Computed values

r2SCAN gives orthorhombic ScCu (Pnma) a DOS(E_F) of 0.76 per eV per atom.
r2SCAN predicts that hexagonal Ti4Zn3 (P6/mmm) has a DOS(E_F) of 0.84 per eV per atom.
r2SCAN gives tetragonal Cr2N (I4_1/amd) a DOS(E_F) of 0.61 per eV per atom.
r2SCAN predicts that orthorhombic Nb3RuPt2 (Pmma) has a DOS(E_F) of 0.74 per eV per atom.
r2SCAN predicts that hexagonal Mg14HfBi (P-6m2) has a DOS(E_F) of 0.51 per eV per atom.
r2SCAN gives tetragonal NbPd15Zn4 (P4/mmm) a DOS(E_F) of 0.89 per eV per atom.
r2SCAN gives rhombohedral Er2Rh3Si (R-3m) a DOS(E_F) of 0.49 per eV per atom.
r2SCAN predicts that orthorhombic YIr2Ga3 (Cmcm) has a DOS(E_F) of 0.33 per eV per atom.
r²SCAN+rVV10 gives rhombohedral Ag2Te3 (R-3m) a DOS(E_F) of 0.53 per eV per atom.
r2SCAN gives CaCu2Ga2 (I4/mmm) a DOS(E_F) of 0.45 per eV per atom.
r2SCAN predicts that tetragonal ordered In0.375Ga0.625 (P4/mmm) has a DOS(E_F) of 0.42 per eV per atom.
r2SCAN gives Nb3Mn2Fe (P4/mmm) a DOS(E_F) of 0.62 per eV per atom.
r2SCAN gives orthorhombic LaIr (Cmcm) a DOS(E_F) of 0.20 per eV per atom.
r2SCAN predicts that tetragonal SrAuGe3 (I4mm) has a DOS(E_F) of 0.25 per eV per atom.
r2SCAN gives cubic Ta3Ga2C (P4_132) a DOS(E_F) of 0.24 per eV per atom.
r2SCAN predicts that RbZn2F6 (P-31m) has a DOS(E_F) of 0.44 per eV per atom.